Formula  Space group  Functional  Formation energy from the elements [eV atom⁻¹]
monoclinic Y3ScMg6  P21/m  DFT-r2SCAN  -0.07
monoclinic Tl2AcNpSe4  P2/m  r²SCAN+rVV10  -1.49
LuPt2Cu3  R3m  DFT-r2SCAN  -0.59
rhombohedral YAsO3  R-3  r²SCAN+rVV10  -2.56
cubic MgHfRuIr  F-43m  DFT-r2SCAN  -0.67
hexagonal Y3IrAl3Sn2  P-62m  DFT-r2SCAN  -0.86
cubic K4LiCu3F12  Im-3m  DFT-r2SCAN  -2.52
triclinic La2Mn3Si5  P-1  DFT-r2SCAN  -0.51
orthorhombic Sr3CuGa2  Pnma  DFT-r2SCAN  -0.29
monoclinic La3YMg2  P2/m  DFT-r2SCAN  -0.06
monoclinic Sm2TbIn3Te6  C2/m  r²SCAN+rVV10  -1.15
rhombohedral YAm6O12  R-3  DFT-r2SCAN  -3.27
orthorhombic Y3P2Se  Immm  DFT-r2SCAN  -2.01
tetragonal YFe2Al9  I41/amd  DFT-r2SCAN  -0.25
cubic Nb3Ir  Pm-3n  DFT-r2SCAN  -0.49
CaCuGe2  Cmcm  DFT-r2SCAN  -0.45